DFT results

## bare Ge(111), with adatoms and rest atoms (2×2), surface Ge atom (bonded to 4 Ge; 2.0 Å below the surface's top heavy atom; one of 9 alike)
HSE06 ΔSCF on r²SCAN+rVV10 geometries results
remark: the real surface's full reconstruction is left out; a 3p hole stands in for the 3d one
core-level Ge 3d5/2 binding energy (from the vacuum level, calibrated to one measured line): 33.66 eV
core-level Ge 3d5/2 binding-energy shift (relative to the substrate's own line): -0.17 eV

## otherwise H-covered GaN(0001), reaction H2(g) + CH3* → H* + CH4(g) (exchange with a surface group; the molecule's H atom bonds to the surface group's C atom, and the rest of the molecule stays on the surface) at a surface Ga atom, H on three top atoms in four, a neighbouring Ga bears H, 1.05 nm² cell
RPBE//r²SCAN+rVV10 results
remark: not checked against measurements
adsorption energy before reaction (negative if bound): 0.06 eV
reaction energy (from the separated reactants to the separated products): -0.39 eV
reaction energy (from the separated reactants to the adsorbed products, before desorption): -0.21 eV
desorption energy of the gaseous product: -0.19 eV

## monoclinic Ga2O3, complex of a substitutional C impurity at the O site and an interstitial H atom, lowest-energy configuration for each charge state
r2SCAN meta-GGA results
remark: not checked against measurements
lowest principal value of the elastic dipole (positive if it expands the crystal) (charge +1, Fermi level at the valence band top): -1.3 eV
middle principal value of the elastic dipole (positive if it expands the crystal) (charge +1, Fermi level at the valence band top): 12.3 eV
highest principal value of the elastic dipole (positive if it expands the crystal) (charge +1, Fermi level at the valence band top): 14.1 eV

## wurtzite Al0.83Sc0.17N doped with 8.33% Ga on the cation sites, zero external stress, random alloy modelled by one Al36Sc8Ga4N48 SQS, no domain walls
HSE06 hybrid DFT results
remark: the same calculation in r2SCAN+rVV10 missed its lab check
piezoelectric constant d33: 9.7 pm/V
piezoelectric constant d31: -3.8 pm/V
piezoelectric constant d15: -2.7 pm/V
piezoelectric constant d33,f of a clamped film (along c): 6.50 pm/V

## a stack of MoS2, WS2 and MoS2 (bottom to top) in AbA CaC AcA stacking, sites lettered from the bottom, anions in capitals, strained to a common lattice
r²SCAN+rVV10 results
remark: not checked against measurements
electron transfer upward from layer 1 to layer 2: -2.74 ×10¹² cm⁻²
electron transfer upward from layer 2 to layer 3: 1.00 ×10¹² cm⁻²

## bare (111) face of copper, acetone adsorbed, lateral cell area 0.88 nm², under 10 Pa of gas
transition-state theory on r²SCAN+rVV10 results
log10 of the equilibrium fractional coverage by the intact molecule, ignoring reactions (250 °C): -6.1

## amorphous SiO2 film surface with an areal OH density of 4.1/nm², reaction O-H* + SnCl4 → O-SnCl3* + HCl, lateral cell area 1.45 nm², under 10 Pa of gas
transition-state theory on optB88-vdW//r²SCAN+rVV10 results
remark: r2SCAN+rVV10 missed its lab check on sticking probabilities; a lower path may exist; one patch of a glass that a learned potential made; the slab has a lower form
log10 of the net rate per site in s⁻¹, ignoring competing reactions (150 °C): 0.0
log10 of the net rate per site in s⁻¹, ignoring competing reactions (250 °C): -0.1
log10 of the net rate per site in s⁻¹, ignoring competing reactions (350 °C): -0.1
log10 of the net rate per site in s⁻¹, ignoring competing reactions (450 °C): -0.2

## a Si dangling bond (backed by two Si and one O) near the interface of Al-doped HfO2/SiO2 on Si(001), 0.5 Å into the Si from interface 4, the lower (001) face of Si against SiO2
r2SCAN meta-GGA results
remark: one site in one model; shallow levels aren't counted
stable charge across the gap of Si: 0.00 e

## freestanding Hf0.5Zr0.5O2 membrane with (001) faces and 6 cation layers, derived from the tetragonal P42/nmc polymorph, indexed on a 3.6 × 3.6 × 5.2 Å cell, Hf and Zr in alternate planes, in-plane lattice relaxed, with areas as cut, bare
r²SCAN+rVV10 results
remark: not checked against measurements; the film left that phase as it relaxed, and what it became depends on the search
mean bond length in cation layer 1 (counted from the surface, mean of both faces): 2.068 Å
mean bond length in cation layer 2 (counted from the surface, mean of both faces): 2.119 Å
mean bond length in cation layer 3 (counted from the surface, mean of both faces): 2.132 Å

## R-stacked bilayer WS2 halfway between the AbA BcB and AbA CaC stackings, under -4% biaxial strain, stacking listed bottom to top, anions in uppercase
rev-vdW-DF2 results
remark: not checked against measurements; sensitive to the choice of valence shells
energy relative to AbA BcB stacking: 12.92 meV per unit cell
interlayer spacing between the facing atomic planes: 3.211 Å

## the reaction SiF3I* → SiF3* + I* on Si-terminated NiSi2(111)
rev-vdW-DF2 results
remark: this method missed its lab check
activation barrier from the adsorbed reactant: 0.35 eV
energy of the transition state relative to the gas-phase reactant: 0.02 eV

## gaseous ZrCl3(OPh), name: trichloro(phenoxo)zirconium
ωB97M-V//ωB97X-D3(BJ) results
Zr 4d share of the extra electron's orbital in the relaxed anion: 69 %
Zr 5s share of the extra electron's orbital in the relaxed anion: 12 %
Cl 3p share of the extra electron's orbital in the relaxed anion: 9 %
share of the extra electron's orbital in the relaxed anion that lies outside the free atoms' occupied shells: 7 %
root-mean-square radius of the extra electron's orbital in the relaxed anion: 1.7 Å